{"formula": "bismuth chromite (BiCrO3)", "sg": "R3c, No. 161", "xc": "r2SCANh", "energy gap at the r²SCANh level [eV]": 3.31, "observed": "BiCrO3 (C2/c): band gap = 2.7 eV (approximate value)"}
{"formula": "FeSO4", "sg": "Pnma", "xc": "r2SCANh", "energy gap at the r²SCANh level [eV]": 3.06, "offset of the lowest direct bandgap above the fundamental bandgap with the r2SCANh hybrid functional [eV]": 0.00}
{"formula": "Mn2MgSr2Sb2O2", "sg": "I4/mmm, No. 139", "xc": "r2SCANh", "energy gap at the r²SCANh level [eV]": 1.30, "offset of the lowest direct bandgap above the fundamental bandgap with the r2SCANh hybrid functional [eV]": 0.11}
{"formula": "MoCsP2Se7", "sg": "C2, No. 5", "xc": "r2SCANh", "energy gap at the r²SCANh level [eV]": 1.79, "offset of the lowest direct bandgap above the fundamental bandgap with the r2SCANh hybrid functional [eV]": 0.10}
{"formula": "iron oxychloride (FeOCl)", "sg": "Pmmn, No. 59", "xc": "r2SCANh", "energy gap at the r²SCANh level [eV]": 2.52, "offset of the lowest direct bandgap above the fundamental bandgap with the r2SCANh hybrid functional [eV]": 0.01, "observed": "band gap = 1.9 eV"}
{"formula": "FeNF3", "sg": "I41md, No. 109", "xc": "r2SCANh", "energy gap at the r²SCANh level [eV]": 3.95}
{"formula": "VMgLa2O6", "sg": "P21/c, No. 14", "xc": "r2SCANh", "energy gap at the r²SCANh level [eV]": 1.90, "offset of the lowest direct bandgap above the fundamental bandgap with the r2SCANh hybrid functional [eV]": 0.00}
{"formula": "tolbachite (copper(II) chloride)", "sg": "C2/m, No. 12", "xc": "r2SCANh", "energy gap at the r²SCANh level [eV]": 2.34, "offset of the lowest direct bandgap above the fundamental bandgap with the r2SCANh hybrid functional [eV]": 0.04}